Computed values

NbGaSr2O6 (I4/m, No. 87), La on the Sr site by r²SCAN with HSE06 band edges (remark: further charges may be stable) -> zero phonon line (hole capture at charge 0) 4.23 eV, relaxation energy (hole capture at charge 0) 0.87 eV, mean phonon energy (hole capture at charge 0) 79 meV, lower bound on the Huang Rhys factor (hole capture at charge 0) 11.0, classical barrier to nonradiative capture (hole capture at charge 0) 3.26 eV, emission peak if radiative (hole capture at charge 0) 3.36 eV
BaSiO3 (R-3m), Si vacancy, site 6c at 0 0 0.38, in the growth that favours it most by r²SCAN with HSE06 band edges -> formation energy with Fermi level in mid gap -2.60 eV
AlCdSbTe (R3m, No. 160), Pm on the Cd site by r²SCAN+rVV10 with HSE06 band edges (remark: further charges may be stable; 4f levels left out) -> transition level above valence band (+1/-1) 1.61 eV, transition level below conduction band (+1/-1) 0.17 eV
Mg6GeO8 (Fm-3m, No. 225), Al on the Ge site by r²SCAN with HSE06 band edges (remark: further charges may be stable) -> zero phonon line (electron capture at charge 0) 4.34 eV, relaxation energy (electron capture at charge 0) 1.52 eV, mean phonon energy (electron capture at charge 0) 63 meV, lower bound on the Huang Rhys factor (electron capture at charge 0) 23.9, classical barrier to nonradiative capture (electron capture at charge 0) 1.32 eV, emission peak if radiative (electron capture at charge 0) 2.83 eV
LaGe (Cmcm), (100) surface, ending in LaGe over LaGe by DFT-r2SCAN -> tensile surface stress averaged over directions 0.6 N/m
alpha-quartz silica, pair made of Ga on the Si site and a Li interstitial by DFT-HSE06 (remark: Ga_Si–Li_i can rearrange into a lower defect) -> net spin moment (charge +1) 1 μB, net spin moment (charge 0) 0 μB
trichromium silicide (Pm-3n, No. 223), neutral Cr vacancy defect, chromium chemical potential at its upper limit by DFT-r2SCAN -> unrelaxed formation energy 2.10 eV, change of net moment 2 μB
PtTmSi(001) surface (Pnma, No. 62), terminated by PtSi over Tm by DFT-r2SCAN -> surface energy 1.88 J/m²
Tb3Si2S8I (C2/c), (20-1) surface, ending in S over S and S, from the bulk band edges by DFT-r2SCAN (remark: 4f levels left out) -> ionization potential 6.86 eV
1T-hafnium diselenide(0001) surface, terminated by Se over Hf by r²SCAN+rVV10 -> cleavage energy 19.7 meV/Å², tensile surface stress averaged over directions -0.1 N/m
rubidium trisulfide(110) surface (Cmc2_1, No. 36), terminated by Rb over S and S, from the bulk band edges by DFT-HSE06 -> electron affinity 1.82 eV
NaVSe2 (R-3m), (01-12) surface, ending in Se over NaV by DFT-r2SCAN -> tensile surface stress averaged over directions 0.8 N/m
CaNb2O21P6(11-1) surface (C2/m, No. 12), terminated by a half-occupied layer of O over Ca, from the bulk band edges by DFT-HSE06 -> electron affinity 5.84 eV
ZrK2Ge2O7 (C2/c, No. 15), N on the O site, 4e site (0, 0.14, 0.25) by DD-RSH-CAM (remark: further charges may be stable) -> transition level above valence band (+3/0) 2.94 eV, transition level below conduction band (+3/0) 5.02 eV, transition level above valence band (0/-1) 4.03 eV, transition level below conduction band (0/-1) 3.92 eV
ScAgAu3 (Cm), (20-1) surface, ending in Au over Au and Sc by DFT-r2SCAN -> work function 4.69 eV
lithium metagermanate (Cmc2_1, No. 36), O self-interstitial by r²SCAN with HSE06 band edges -> emission width at 300 K (hole capture at charge -1) 0.84 eV
vanadium(V) oxide (Pnma, No. 62), Cr on the vanadium site, Wyck. 4c, x/a = 0.37, y/b = 0.25, z/c = 0.02 by r²SCAN+rVV10 with HSE06 band edges (remark: further charges may be stable) -> transition level above valence band (+1/0) 1.60 eV, transition level below conduction band (+1/0) 1.96 eV
Zn6IrCo(001) surface (Pmm2, No. 25), terminated by 2 Zn over Ir by DFT-r2SCAN -> work function 4.40 eV
K4ZnAs2 (R-3m), self-trapped electron by r²SCAN+rVV10 (remark: no self-trapped carrier was found) -> trapping energy 0.00 eV
BVO (Pbcn, No. 60), H interstitial by r²SCAN with HSE06 band edges -> transition level above valence band (+1/0) 2.62 eV, transition level below conduction band (+1/0) 1.11 eV
WMg3O6 (R-3, No. 148), H interstitial by r²SCAN with HSE06 band edges -> zero phonon line (hole capture at charge 0) 3.64 eV, relaxation energy (hole capture at charge 0) 1.12 eV, mean phonon energy (hole capture at charge 0) 78 meV, lower bound on the Huang Rhys factor (hole capture at charge 0) 14.3, classical barrier to nonradiative capture (hole capture at charge 0) 1.41 eV, emission peak if radiative (hole capture at charge 0) 2.51 eV
CuBaTeF(102) surface (P4/nmm, No. 129), terminated by CuF over BaTe, from the bulk band edges by DFT-r2SCAN -> electron affinity 2.43 eV
HgSbAs(10-110) surface (R3m, No. 160), terminated by Hg over As by r²SCAN+rVV10 -> work function 4.71 eV
Li8N2Te (I4_1md, No. 109), N self-interstitial by DFT-HSE06 (remark: further charges may be stable) -> transition level above valence band (+1/0) 1.49 eV, transition level below conduction band (+1/0) 1.90 eV, transition level above valence band (0/-1) 2.25 eV, transition level below conduction band (0/-1) 1.13 eV, transition level above valence band (-1/-3) 3.04 eV, transition level below conduction band (-1/-3) 0.35 eV